Ir(111) surface with a 1/4 ML (2×2) oxygen overlayer in fcc hollow sites, surface Ir atom (bonded to 9 Ir, and to F of the adsorbate; 1.3 Å below the adsorbate-free surface's top heavy atom) beside intact adsorbed CF3, coverage 0.98 per nm² by PBEsol ΔSCF on r2SCAN+rVV10 geometries (remark: its lab check passed, but had no case like this; a bond of the surface opens) -> Ir 4f7/2 core-level binding energy (CLBE, Fermi-level reference, aligned to one measured peak) 60.33 eV, ΔBE(Ir 4f7/2) vs. the substrate peak -0.48 eV